Calculations on MgAl₂Br₈ (C2/c, no. 15) with r2SCAN+rVV10 yield an electron mass (at 12° from c) of 0.31 m_e, an electron mass (along b) of 0.39 m_e and an electron mass (at 12° from the normal to the bc plane) of 0.51 m_e. Calculations on Ti2AlC (R-3m) with r2SCAN yield a reflectance (450 nm) of 50 %, a reflectance (550 nm) of 51 %, a reflectance (633 nm) of 51 % and a reflectance (650 nm) of 51 %. With r2SCAN, we obtain for CuPdF₄ (Pc, no. 7) a magnetic moment of 0.00 μB/atom. With r2SCAN, we obtain for Rh₂VAl (I4/mmm, no. 139) a unscreened plasma energy of free electrons of 4.40 eV, a least unscreened plasma energy over polarisations of 2.59 eV, a lowest plasmon of 17.61 eV, a sunlight absorbed by an opaque piece of 42 %, a daylight through a 10 nm film of 15 % and a width of hyperbolic range of 0.00 eV.